Simulation summary

[DFT (PBEsol)] stannite Cu2ZnGeSe4, -1.2% uniaxial strain parallel to [100] (remark: without LO-TO splitting): top zone-centre optical mode = 262 cm^-1
[PET-OMAD-S (machine-learned potential)] K5AuI4 (C2/m) (remark: without LO-TO splitting): top zone-centre optical mode = 118 cm^-1
[DFT (PBEsol)] Na2CdHfSe2Te2 (Fmm2) (remark: without LO-TO splitting): top zone-centre optical mode = 226 cm^-1
[PET-MAD-S 1.6 (machine-learned potential)] ordered In0.5Ga0.25Al0.25P (P3m1), pressure: 6 GPa (remark: without LO-TO splitting): top zone-centre optical mode = 477 cm^-1
[r2SCAN meta-GGA] K3RbZnAs2 (R3m) (remark: without LO-TO splitting): top zone-centre optical mode = 327 cm^-1
[DFT (PBEsol)] PdAu2Zn2 (R-3m), at 1.5 GPa (remark: without LO-TO splitting): top zone-centre optical mode = 189 cm^-1
[rev-vdW-DF2] WSTe (R3m) (remark: without LO-TO splitting): top zone-centre optical mode = 385 cm^-1
[PET-MAD-S 1.6 (machine-learned potential)] PbSi2Ge2 (Cm) (remark: without LO-TO splitting): top zone-centre optical mode = 396 cm^-1
[r2SCAN meta-GGA] ZnAl2SeS3 (Cm) (remark: without LO-TO splitting): top zone-centre optical mode = 466 cm^-1
[r2SCAN meta-GGA] ordered CdS0.5Se0.5 (I41/amd), +1.5% (001) biaxial strain, out-of-plane dimension fixed (remark: without LO-TO splitting): top zone-centre optical mode = 239 cm^-1
[PET-OMAD-S (machine-learned potential)] TaNbN (P4/nmm) (remark: without LO-TO splitting): top zone-centre optical mode = 584 cm^-1
[HSE06 hybrid DFT] InNbCu4 (F-43m) (remark: without LO-TO splitting): top zone-centre optical mode = 305 cm^-1
[SevenNet-l3i5 (machine-learned potential)] MoRu3Si4 (R3) (remark: without LO-TO splitting): top zone-centre optical mode = 391 cm^-1
[DFT (PBEsol)] AgIn2NiBiSb (C2), pressure: 4 GPa (remark: without LO-TO splitting): top zone-centre optical mode = 184 cm^-1
[SevenNet-l3i5 (machine-learned potential)] V5Ni (Cmmm) (remark: without LO-TO splitting): top zone-centre optical mode = 240 cm^-1
[DFT (PBEsol)] Hf2ZrN (Immm) (remark: without LO-TO splitting): top zone-centre optical mode = 571 cm^-1
[DFT-LDA] LaGe2 (I41/amd), in the LaSi2 lattice (remark: without LO-TO splitting): top zone-centre optical mode = 285 cm^-1
[DFT (PBEsol)] beta-TeO3, (10-10)-plane biaxial strain: -0.8% (remark: without LO-TO splitting): top zone-centre optical mode = 795 cm^-1
[r2SCAN meta-GGA] Au3TaSe4 (P-43m) (remark: without LO-TO splitting): top zone-centre optical mode = 236 cm^-1
[HSE06 hybrid DFT] NiSn2 (R-3m), in the AuSn2 lattice (remark: without LO-TO splitting): top zone-centre optical mode = 85 cm^-1
[r2SCAN meta-GGA] MgCN2 (P63/mmc), +0.75% shear strain between [1-100] and [11-20] (remark: without LO-TO splitting): top zone-centre optical mode = 2317 cm^-1
[GFN1-xTB (tight binding)] ordered AlP0.4As0.4Sb0.2 (R3m), pressure: 3 GPa (remark: without LO-TO splitting): top zone-centre optical mode = 486 cm^-1
[MACE-MPA-0 (machine-learned potential)] ordered Cs0.5K0.5LiS (P4mm) (remark: without LO-TO splitting): top zone-centre optical mode = 368 cm^-1
[optB88-vdW] VIr2Rh (P4/mmm), +1% biaxial strain in the (110) plane (remark: without LO-TO splitting): top zone-centre optical mode = 206 cm^-1